Formula & Symmetry & Case & Method & Result & observed \\
\hline
CaMgMnO$_4$ & Fmm2 & - & PBEsol & mass per unit volume 4.071 g/cm³; average nearest-neighbor distance 1.920 angstrom; a-axis lattice constant 5.138 angstrom; unit-cell parameter b 5.138 angstrom; cell length c 11.33 angstrom; mean distance between the Mg site and its first-shell neighbors 2.013 angstrom & - \\
Sn$_3$Si & P3m1 & - & PBEsol & mass per unit volume 5.203 g/cm³; average nearest-neighbor distance 2.654 angstrom; a-axis lattice constant 4.413 angstrom; cell length c 14.54 angstrom; average distance from the Sn site to its 4 nearest neighbors 2.735 angstrom & - \\
InGaN$_2$ & P$\bar{4}$m2 & - & PBE & mass per unit volume 6.380 g/cm³; average nearest-neighbor distance 2.041 angstrom; a-axis lattice constant 3.380 angstrom; cell length c 4.843 angstrom; average distance from the N site to its 4 nearest neighbors 2.082 angstrom & - \\
NbVMo$_2$S$_8$ & P$\bar{6}$m2 & - & rVV10 & mass per unit volume 4.374 g/cm³; average nearest-neighbor distance 2.440 angstrom; a-axis lattice constant 3.256 angstrom; cell length c 24.48 angstrom; average distance from the V site to its 6 nearest neighbors 2.394 angstrom & - \\
Mg$_2$SiO$_4$ & Fd$\bar{3}$m & ε_[110] = -2.4%, uniaxial & PBEsol & mass per unit volume 3.594 g/cm³; average nearest-neighbor distance 1.776 angstrom; shortest Mg–X distance (X in the first shell) 2.037 angstrom; longest Mg bond length in the first coordination shell 2.080 angstrom; average lateral strain 0.560 % & unstrained Mg2SiO4 (ringwoodite, Fd-3m): density = 3.56 g/cm³ (calculated (X-ray) density, Mg end-member) \\
BaAl$_2$TiO$_6$ & R32 & - & PBEsol & mass per unit volume 5.172 g/cm³; average nearest-neighbor distance 1.926 angstrom; a-axis lattice constant 5.291 angstrom; cell length c 13.31 angstrom; average distance from the Ti site to its 3 nearest neighbors 1.902 angstrom & - \\
PbSiGe$_2$ & R3m & - & PBE & mass per unit volume 5.800 g/cm³; average nearest-neighbor distance 2.517 angstrom & - \\
TiTaO$_4$ & Cmmm & - & PBEsol & mass per unit volume 7.298 g/cm³; average nearest-neighbor distance 1.997 angstrom; a-axis lattice constant 6.619 angstrom; unit-cell parameter b 6.748 angstrom; cell length c 2.984 angstrom; average distance from the Ti site to its 6 nearest neighbors 1.995 angstrom & - \\
W$_2$PtAl$_5$ & P4/mmm & - & PBEsol & mass per unit volume 9.656 g/cm³; average nearest-neighbor distance 2.713 angstrom; a-axis lattice constant 3.837 angstrom; cell length c 8.151 angstrom; average distance from the Pt site to its 12 nearest neighbors 2.740 angstrom & - \\
In$_3$Na$_5$O$_4$ & I4/mmm & - & PBEsol & mass per unit volume 4.295 g/cm³; average nearest-neighbor distance 2.257 angstrom; a-axis lattice constant 6.756 angstrom; cell length c 8.868 angstrom; average distance from the Na site to its 2 nearest neighbors 2.374 angstrom & - \\
Tl₂AgInCl₆ & P3̄m1, #164 & - & PBE & mass per unit volume 4.469 g/cm³; average nearest-neighbor distance 2.710 angstrom; a-axis lattice constant 7.290 angstrom; cell length c 6.815 angstrom; average distance from the Ag site to its 6 nearest neighbors 2.803 angstrom & - \\
Sc3AuN & Pm-3m & - & LDA & mass per unit volume 7.204 g/cm³; average nearest-neighbor distance 2.330 angstrom; a-axis lattice constant 4.304 angstrom; average distance from the Au site to its 12 nearest neighbors 3.043 angstrom & - \\